{"compound": "MoPt3", "space_group": "I4/mmm", "system": "(100) surface, 5.8 Å film", "method": "r²SCAN", "work function φ [eV]": 5.21}
{"compound": "BaAg2Al", "space_group": "P63/mmc", "system": "(10-10) surface, 7.9 Å film", "method": "HSE03+SOC", "work function φ [eV]": 3.14}
{"compound": "cubic MgIrRhAl(110) surface", "space_group": "F-43m", "system": "8.5 Å film", "method": "vdW-DF2", "work function φ [eV]": 4.73}
{"compound": "monoclinic Ca3Co4Ga2(001) surface", "space_group": "C2/m", "system": "7.7 Å film", "method": "r²SCAN", "work function φ [eV]": 2.98}
{"compound": "orthorhombic PdNi2B(001) surface", "space_group": "Cmcm", "system": "6.6 Å film", "method": "EV93", "work function φ [eV]": 3.62}
{"compound": "TiTaWAl", "system": "(110) film, about 12 Å thick, with Ga for the outermost Al", "method": "WC", "work function φ [eV]": 4.57}
{"compound": "GaO", "system": "(110) film, about 9 Å thick", "method": "HSE", "work function φ [eV]": 5.20}
{"compound": "VIr3", "space_group": "P63/mmc", "system": "(0001) surface, 8.6 Å film", "method": "vdW-DF-cx", "work function φ [eV]": 5.57}
{"compound": "tetragonal Pd2Ge(100) surface", "space_group": "I4/mmm", "system": "13.9 Å film", "method": "r²SCAN", "work function φ [eV]": 4.70}
{"compound": "monoclinic LaCoAl(001) surface", "space_group": "P2_1/c", "system": "10.1 Å film", "method": "SCAN+rVV10", "work function φ [eV]": 3.17}
{"compound": "tetragonal Sc3Ru2Ni(110) surface", "space_group": "P4/mmm", "system": "4.5 Å film", "method": "GGA-PBEsol", "work function φ [eV]": 3.98}
{"compound": "tetragonal Zr3Fe2Au(101) surface", "space_group": "P4/mmm", "system": "5.9 Å film", "method": "GGA-PBEsol", "work function φ [eV]": 4.01}
{"compound": "SrCa4Mg", "system": "(110)-oriented film, about 8 Å thick (on the ordered crystal's own axes), with Ba for the outermost Ca", "method": "HSE", "work function φ [eV]": 2.52}
{"compound": "tetragonal TaNb8(100) surface", "space_group": "I4/mmm", "system": "4.9 Å film", "method": "HSE", "work function φ [eV]": 3.55}
{"compound": "tetragonal Rh2NiAl3(101) surface", "space_group": "P4/mmm", "system": "11.2 Å film", "method": "OFR2", "work function φ [eV]": 3.94}
{"compound": "Fe3PtNi2", "space_group": "Cmmm", "system": "(100) surface, 5.4 Å film", "method": "GGA-PBEsol", "work function φ [eV]": 4.89}